monoclinic ordered Sc0.75Al0.25N (P2/c, No. 13) / RPBE (remark: doubtful: it includes the strain energy of another functional's geometry) / E_f -1.69 eV/atom
trigonal Ir-Cu-Al compound IrCuAl (P3m1, No. 156) / PET-OMat-S (machine-learned potential) / E_f -0.24 eV/atom